Calculated properties

Q: What does harmonic transition-state theory on r2SCAN+rVV10//rev-vdW-DF2 give for the reaction MoO2(acac)2* → MoO(acac)2* + O* on Mo(321) precovered with 5.4 CH3 per nm² (1.67 nm² cell, acac: acetylacetonate) (remark: the same calculation in rev-vdW-DF2 missed its lab check on clean surfaces' barriers; the barrier may be far too high, as the path may not begin at the reactant's lowest pose; the layer rearranges into a higher form than its reference, and a lower one may exist; the search may have missed a lower arrangement of the layer; may be too fast, as any rise to the separated fragments isn't counted)?
A: The log10 of the reactive sticking coefficient at 300 °C, neglecting site blocking by the layer is 0.0.

Q: What does harmonic transition-state theory on RPBE//rev-vdW-DF2 give for the reaction Al(C2H5)3* → Al(C2H5)2* + C2H5* on Al-terminated RuAl(100) precovered with 1.9 PF3 per nm² (1.07 nm² cell) (remark: no saddle, and the path may rise further; may be too fast, as any rise to the separated fragments isn't counted)?
A: The log10 of the reactive sticking coefficient at 300 °C, neglecting site blocking by the layer is -10.2.

Task: estimate the harmonic transition-state theory on RPBE//rev-vdW-DF2 result for Co(CH₂CHCH₂)(CO)₃* → Co(CH₂CHCH₂)(CO)₂* + CO* on the (100) face of CoSi, Co/Si-terminated, with 2.6 N(CH₃)₂ nm⁻² preadsorbed (surface cell area 1.56 nm²) (remark: may be too fast, as any rise to the separated fragments isn't counted).
Answer: log10 of the reactive sticking coefficient at 300 °C, neglecting site blocking by the layer -12.7

Task: estimate the harmonic transition-state theory on RPBE//rev-vdW-DF2 result for the reaction Ru(C2H5)Cp(CO)2* → Ru(C2H5)(CO)2* + (Cp)* on Ru(10-15) precovered with 8.9 CO per nm² (surface cell area 1.69 nm²) (remark: the barrier may be far too high, as the path may not begin at the reactant's lowest pose; any barrier to entering the layer is left out; DFT didn't follow the whole path; may be too fast, as any rise to the separated fragments isn't counted).
Answer: log10 of the reactive sticking coefficient at 300 °C, neglecting site blocking by the layer -42.7

Task: estimate the harmonic transition-state theory on RPBE//rev-vdW-DF2 result for the reaction Ir(acac)3* → Ir(CH₃C(O)CC(CH₃)O)(acac)2* + H* on Ir(111) precovered with 3.7 CO per nm² (1.61 nm² cell, acac: acetylacetonate) (remark: any barrier to entering the layer is left out; may be too fast, as any rise to the separated fragments isn't counted).
Answer: log10 of the reactive sticking coefficient at 300 °C, neglecting site blocking by the layer -39.3

Q: What does harmonic transition-state theory on r2SCAN+rVV10//rev-vdW-DF2 give for the reaction RhCp(CO)2* → Rh(CO)2* + (Cp)* on Rh(211) precovered with 7.9 NH per nm² (surface cell area 1.78 nm²) (remark: the same calculation in rev-vdW-DF2 missed its lab check on clean surfaces' barriers; the slab's lower magnetic state isn't used; may be too fast, as any rise to the separated fragments isn't counted)?
A: The log10 of the reactive sticking coefficient at 300 °C, neglecting site blocking by the layer is 0.0.

Task: estimate the harmonic transition-state theory on optB88-vdW//rev-vdW-DF2 result for the reaction NiCp(NO)* → Ni(cyclo[CCHCHCHCH])(NO)* + H* on Ni-terminated δ-Ni2Si(100) (axes b < a < c) precovered with 3.8 Cl per nm² (surface cell area 1.05 nm²) (remark: the same calculation in rev-vdW-DF2 missed its lab check on clean surfaces' barriers; the layer rearranges into a higher form than its reference, and a lower one may exist; no saddle was found on the path; may be too fast, as any rise to the separated fragments isn't counted).
Answer: log10 of the reactive sticking coefficient at 300 °C, neglecting site blocking by the layer 0.0

Q: What does harmonic transition-state theory on optB88-vdW//rev-vdW-DF2 give for the reaction Cu(hfac)2* → Cu(CF3C(O)CC(CF3)O)(hfac)* + H* on Al-terminated θ-CuAl2(001) precovered with 2.7 C2H5 per nm² (1.83 nm² cell, hfac: hexafluoroacetylacetonate) (remark: the same calculation in rev-vdW-DF2 missed its lab check on clean surfaces' barriers; the surface itself rearranges; a lower path, on which other bonds change too, may exist; may be too fast, as any rise to the separated fragments isn't counted; further bonds break past the saddle)?
A: The log10 of the reactive sticking coefficient at 300 °C, neglecting site blocking by the layer is 0.0.

Task: estimate the harmonic transition-state theory on RPBE//rev-vdW-DF2 result for the reaction Ni(tmeda)Cl2* → NiCl2* + tmeda* on Al/Ni-terminated NiAl(110) precovered with 5.5 C2H5 per nm² (1.64 nm² cell, tmeda: tetramethylethylenediamine) (remark: the layer has a lower arrangement that the search missed; the search may have missed a lower arrangement of the layer; any barrier to entering the layer is left out; DFT didn't follow the whole path; may be too fast, as any rise to the separated fragments isn't counted; may be bound too weakly, as this method favours another spin).
Answer: log10 of the reactive sticking coefficient at 300 °C, neglecting site blocking by the layer -21.7

Q: What does harmonic transition-state theory on RPBE//rev-vdW-DF2 give for the reaction Mo((CH3)3CN)2(N(CH3)2)2* → Mo(CH3C(CH2)(CH3)N)((CH3)3CN)(N(CH3)2)2* + H* on Si-terminated tetragonal MoSi2(112) precovered with 2.4 N(CH3)2 per nm² (surface cell area 1.65 nm²) (remark: the layer rearranges into a higher form than its reference, and a lower one may exist; may be too fast, as any rise to the separated fragments isn't counted)?
A: The log10 of the reactive sticking coefficient at 300 °C, neglecting site blocking by the layer is -47.4.

Task: estimate the harmonic transition-state theory on optB88-vdW//rev-vdW-DF2 result for the elementary step Co(CO)₃(NO)* → Co(CO)₂(NO)* + CO* over the Si termination of CoSi₂(111) in the presence of preadsorbed hydrogen (8.1 atoms/nm²) (surface cell area 1.12 nm²) (remark: the same calculation in rev-vdW-DF2 missed its lab check on clean surfaces' barriers; counts from the reactant's rearranged layer; the top may be too high, as its layer is in a higher form than the reactant's; any barrier to entering the layer is left out; may be too fast, as any rise to the separated fragments isn't counted).
Answer: log10 of the reactive sticking coefficient at 300 °C, neglecting site blocking by the layer -6.9

Task: estimate the harmonic transition-state theory on optB88-vdW//rev-vdW-DF2 result for dissociation of adsorbed Si₂H₆ into 2 adsorbed SiH₃ on the Si-terminated TaSi₂(101̄2) surface precovered with 15.7 F per nm² (surface cell area 1.53 nm²) (remark: the same calculation in rev-vdW-DF2 missed its lab check on clean surfaces' barriers; the layer has a lower arrangement that the search missed; the barrier may be too high, as the path starts above the reactants' lowest state; the surface itself rearranges; counts from the reactant's rearranged layer; the top may be too high, as its layer is in a higher form than the reactant's; the search may have missed a lower arrangement of the layer; may include a further rebuilding of the surface; a lower path, on which other bonds change too, may exist).
Answer: log10 of the reactive sticking coefficient at 300 °C, neglecting site blocking by the layer -15.7

Q: What does harmonic transition-state theory on optB88-vdW//rev-vdW-DF2 give for the reaction Ni(EtCp)2* → Ni(cyclo[C(CHCH3)CHCHCHCH])(EtCp)* + H* on Ni/Si-terminated NiSi(111) precovered with 2.6 N(CH3)2 per nm² (surface cell area 1.54 nm²) (remark: the same calculation in rev-vdW-DF2 missed its lab check on clean surfaces' barriers; any barrier to entering the layer is left out; may be too fast, as any rise to the separated fragments isn't counted)?
A: The log10 of the reactive sticking coefficient at 300 °C, neglecting site blocking by the layer is -0.5.

Q: What does harmonic transition-state theory on r2SCAN+rVV10//rev-vdW-DF2 give for the elementary step Al(CH₃)₃* → Al(CH₃)₂* + CH₃* over the Al termination of Al₃Ti(110) in the presence of preadsorbed fluorine (15.0 atoms/nm²) (surface cell area 1.4 nm²) (remark: the same calculation in rev-vdW-DF2 missed its lab check on clean surfaces' barriers; the layer has a lower arrangement that the search missed; the saddle has no imaginary mode on a rigid slab; the surface itself rearranges; may include a further rebuilding of the surface; any barrier to entering the layer is left out; the saddle is mainly another motion than the bond's breaking)?
A: The log10 of the reactive sticking coefficient at 300 °C, neglecting site blocking by the layer is -3.4.

Q: What does harmonic transition-state theory on optB88-vdW//rev-vdW-DF2 give for the elementary step Al(CH₃)₃* → Al(CH₃)₂* + CH₃* over the Al termination of Al₃Ta(110) in the presence of preadsorbed fluorine (15.1 atoms/nm²) (surface cell area 1.4 nm²) (remark: the same calculation in rev-vdW-DF2 missed its lab check on clean surfaces' barriers; the layer has a lower arrangement that the search missed; the surface itself rearranges; counts from the reactant's rearranged layer; the top may be too high, as its layer is in a higher form than the reactant's; the search may have missed a lower arrangement of the layer; may include a further rebuilding of the surface; the path may rise further; any barrier to entering the layer is left out; only an estimate, as no saddle converged; may be too fast, as any rise to the separated fragments isn't counted)?
A: The log10 of the reactive sticking coefficient at 300 °C, neglecting site blocking by the layer is -0.4.

Task: estimate the harmonic transition-state theory on r2SCAN+rVV10//rev-vdW-DF2 result for the reaction RhCl(CO)₂* → Rh(CO)₂* + Cl* on Si-terminated MnP-type RhSi(011) (axes b < a < c) precovered with 7.6 I per nm² (surface cell area 1.58 nm²) (remark: the same calculation in rev-vdW-DF2 missed its lab check on clean surfaces' barriers; any barrier to entering the layer is left out; the saddle is mainly another motion than the bond's breaking; may be too fast, as any rise to the separated fragments isn't counted).
Answer: log10 of the reactive sticking coefficient at 300 °C, neglecting site blocking by the layer -4.5

Q: What does harmonic transition-state theory on rev-vdW-DF2 give for the dissociation of MoO₂Cl₂* into MoOCl₂* and O* on the Si-terminated Mo₃Si(110) surface precovered with 8.9 Si atoms/nm² (surface cell area 1.35 nm²) (remark: this method missed its lab check on clean surfaces' barriers; may be too fast, as any rise to the separated fragments isn't counted)?
A: The log₁₀ of the surface reaction probability per collision from the gas phase at 300 °C is 0.0.

Q: What does harmonic transition-state theory on optB88-vdW//rev-vdW-DF2 give for Si₃H₈(ads) → SiH₃SiH₂(ads) + SiH₃(ads) on Si-terminated WSi₂(112) (tetragonal phase) precovered with 6.4×10¹⁴ Br atoms/cm² (surface cell area 1.24 nm²) (remark: the same calculation in rev-vdW-DF2 missed its lab check on clean surfaces' barriers; the layer has a lower arrangement that the search missed; the surface itself rearranges; the layer rearranges into a higher form than its reference, and a lower one may exist; DFT didn't follow the whole path)?
A: The log10 of the reactive sticking coefficient at 300 °C, neglecting site blocking by the layer is -16.6.